Calculated properties

Li2CdNpF8 (space group I-4)
functional: DFT (r2SCAN)
formation energy: -3.35 eV per atom

Rb$_{2}$VCl$_{4}$F$_{2}$ (space group #12)
functional: r²SCAN+U+rVV10
formation energy: -2.26 eV per atom

Rb$_{2}$KAgO (space group #123)
functional: r²SCAN+rVV10
formation energy: -0.59 eV per atom

Pd6Ag2P (space group Fm-3m)
functional: DFT (r2SCAN)
formation energy: -0.27 eV per atom

Ba$_{2}$CrNbO$_{6}$ (space group #225)
functional: r²SCAN+U
formation energy: -3.11 eV per atom

C$_{24}$H$_{26}$N$_{4}$O$_{14}$Zn (space group #2)
functional: r²SCAN+rVV10
formation energy: -0.36 eV per atom

BaRh$_{2}$InGa (space group #129)
functional: DFT (r2SCAN)
formation energy: -0.59 eV per atom

PaNp$_{2}$S$_{3}$ (space group #12)
functional: DFT (r2SCAN)
formation energy: -1.96 eV per atom